crystal & space group & system & theory & remark & result & experiment \\
\hline
(11-20)-oriented ordered Mg0.75Zn0.25O surface & R-3m, No. 166 & 6.0 Å thick film & r2SCAN & doubtful: it includes the strain energy of another functional's geometry & E_surf 2.2 J/m² & - \\
(001)-oriented rubidium fluoride surface & Fm-3m, No. 225 & 13.7 Å thick film & HSE06@PBE & - & computed lowest direct band-gap energy E_dir 6.948 eV & bulk RbF (NaCl structure, Fm-3m): band gap 10.3 eV \\
CuCNSe & R3m, No. 160 & P at the Se position (P_Se), site fraction 1/8 & PBEsol & - & length of lattice vector a 3.953 Å; c 16.70 Å; avg. dopant–NN distance 1.733 Å; volume change per atom -2.034 % & - \\
(110)-oriented CaF2-type cobalt disilicide surface & - & 7.5 Å thick film & PBEsol & - & E_surf 2.0 J/m² & - \\